Q: What does DFT-r2SCAN give for Hf2TaPt6 [#123]?
A: The magnetic moment is 0.0 Bohr magnetons per atom.

Task: estimate the DFT-r2SCAN result for NaAlSi6O(CN2)4N6 [#4].
Answer: E_f -0.9 eV per atom

Task: estimate the a thermal average over PBEsol's bands (fitted to HSE06's, with spin-orbit coupling) result for WMoSe3S [#156] (carriers: holes).
Answer: HSE06 hole conductivity mass m*_cond 0.561 m_0

Task: estimate the DFT-r2SCAN result for a (331) slab of fluorite-type platinum dialuminide.
Answer: specific surface energy 1.5 J/m²